Q: What does r2SCAN give for BaMg2MnH8 in P-3m1?
A: The distance between the nearest manganese and hydrogen atoms is 1.62 Å, the distance between the nearest magnesium and hydrogen atoms is 1.91 Å and the distance between the nearest barium and hydrogen atoms is 2.78 Å.

Task: estimate the r2SCAN result for Ti3Fe4Al in P4/mmm.
Answer: distance between the nearest titanium and iron atoms 2.48 Å and distance between the nearest iron and aluminum atoms 2.52 Å

Task: estimate the r2SCAN result for Nb2VFe in P4/mmm.
Answer: distance between the nearest niobium and iron atoms 2.68 Å and distance between the nearest niobium and vanadium atoms 2.71 Å

Q: What does r2SCAN+rVV10 give for HgN2I2 in C2/m?
A: The N–N nearest-neighbor distance is 1.09 Å and the distance between the nearest mercury and iodine atoms is 2.98 Å.

Task: estimate the r2SCAN+U result for CeEu2TaO6 in P21/c.
Answer: distance between the nearest tantalum and oxygen atoms 2.00 Å, distance between the nearest cerium and oxygen atoms 2.36 Å and distance between the nearest europium and oxygen atoms 2.45 Å

Q: What does r2SCAN give for Ni3Co3Se8 in R-3m?
A: The distance between the nearest nickel and selenium atoms is 2.28 Å and the distance between the nearest cobalt and selenium atoms is 2.37 Å.

Q: What does r2SCAN give for DyCo(CN)6 in P63/mmc?
A: The distance between the nearest carbon and nitrogen atoms is 1.16 Å, the distance between the nearest cobalt and carbon atoms is 1.87 Å and the distance between the nearest dysprosium and nitrogen atoms is 2.35 Å.

Q: What does r2SCAN give for CrPd6Al in Cmmm?
A: The distance between the nearest palladium and aluminum atoms is 2.54 Å and the distance between the nearest chromium and palladium atoms is 2.63 Å.

Task: estimate the r2SCAN result for Zr3Ir2PtZn3 in P-62m.
Answer: distance between the nearest platinum and zinc atoms 2.58 Å, distance between the nearest iridium and zinc atoms 2.66 Å and distance between the nearest zirconium and iridium atoms 2.78 Å

Q: What does r2SCAN+rVV10 give for Ti(SO4)2·2H2O in P21/c?
A: The distance between the nearest hydrogen and oxygen atoms is 1.00 Å, the distance between the nearest sulfur and oxygen atoms is 1.44 Å and the distance between the nearest titanium and oxygen atoms is 1.92 Å.

Q: What does r2SCAN+rVV10 give for LiTl2YCl6 in P21/c?
A: The distance between the nearest lithium and chlorine atoms is 2.55 Å, the distance between the nearest yttrium and chlorine atoms is 2.62 Å and the distance between the nearest thallium and chlorine atoms is 3.21 Å.

Task: estimate the r2SCAN+rVV10 result for Rb3Pm2AcTe6 in C2/m.
Answer: distance between the nearest promethium and tellurium atoms 3.18 Å, distance between the nearest actinium and tellurium atoms 3.31 Å and distance between the nearest rubidium and tellurium atoms 3.57 Å

Q: What does r2SCAN give for Sr2Rh4InGe3 in P-4m2?
A: The distance between the nearest rhodium and germanium atoms is 2.49 Å, the distance between the nearest rhodium and indium atoms is 2.62 Å and the distance between the nearest strontium and rhodium atoms is 3.27 Å.

Task: estimate the r2SCAN+rVV10 result for Na2CuAuBr6 in P1.
Answer: distance between the nearest copper and bromine atoms 2.33 Å, distance between the nearest gold and bromine atoms 2.49 Å and distance between the nearest sodium and bromine atoms 2.84 Å

Task: estimate the r2SCAN result for Ti12Ga3Sn in Pmmm.
Answer: Ti–Ti nearest-neighbor distance 2.48 Å, distance between the nearest titanium and gallium atoms 2.80 Å and distance between the nearest titanium and tin atoms 2.88 Å

Task: estimate the r2SCAN result for YZr2In in Cmcm.
Answer: Zr–Zr nearest-neighbor distance 3.08 Å, distance between the nearest zirconium and indium atoms 3.12 Å and distance between the nearest yttrium and indium atoms 3.19 Å